{"compound": "ZrH + F⁻ channel of DEA to gaseous ZrHF", "method": "r2SCAN-D4//ωB97X-D3(BJ)", "remark": "not checked against measurements; a ground state's spin is unsure", "thermochemical threshold Eth(0 K) [eV]": 3.40}
{"compound": "the gas-phase ion-pair formation e⁻ + [AlBr3]2 → AlBr3⁺ + AlBr3⁻ + e⁻", "method": "B2GP-PLYP-D3(BJ)//ωB97X-D3(BJ)", "remark": "not checked against measurements", "thermochemical threshold Eth(0 K) [eV]": 10.21}